Simulation summary

formula & symmetry & system & theory & remark & result & experimental value \\
\hline
Au3In5Sb & Imm2 & (010) surface, 13.9 Å film & PET-MAD-S 1.6 (machine-learned potential) & - & surface formation energy 0.60 J m-2 & - \\
SnSi7Ge8 & C2 & - & SCAN & - & calculated max. energy gap near E_F 0.660 eV; calculated E_LUMO − E_HOMO 0.660 eV & - \\
SiSe & Cmc21 & 2D sheet, 1 monolayer & r2SCAN+D4 & - & cleavage energy 0.23 J m-2 & - \\
Pt5Se7Te3 & Cm & 2D sheet, 1 monolayer & r2SCAN+D3(BJ) & doubtful & E_vac − E_CBM 4.64 eV & - \\
IrCo5Ni & I4mm & In substituting for Ir, 1 in 5 & DFT-PBEsol & - & near-Fermi-level density of states (DOS, window half-width ≈ 0.4 eV) 1.207 states/eV per atom; spin polarization near E_F -46.74 %; maximum spin magnetic moment on a single atom 1.750 Bohr magnetons & - \\
InAlAsSb & Pmn21 & (100) surface, 15.1 Å film & hybrid DFT (HSE06) & - & IP 5.29 eV & - \\
Bi2Ge3O9 & P63/m & point defect W_{Bi}, 1-in-4 replacement & WC & - & calculated max. energy gap near E_F 2.051 eV; calculated E_LUMO − E_HOMO 0.507 eV & - \\
Cu8As & I4/mmm & - & SCAN+rVV10 & - & near-Fermi-level density of states (DOS, window half-width ≈ 0.2 eV) 0.309 states/eV per atom & - \\
HgSn2MgSe4 & P2/m & neutral point defect Vac_{Sn} (site 1 of 2), 32-atom simulation cell, with respect to the elemental phases & SG4 & - & defect formation enthalpy ΔH_f 0.79 eV & - \\
AgHfSc & Pnma & - & HSE03 & - & calculated E_gap 0.00 eV & - \\
Sc2S3 & C2/c & (010) slab, 5.4 Å thick film & WC & - & IP 5.57 eV & - \\
Mn3Si & Fm-3m & - & DFT (r2SCAN) & - & length of lattice vector a 5.572 Å & a = 5.722 Å (DO3) \\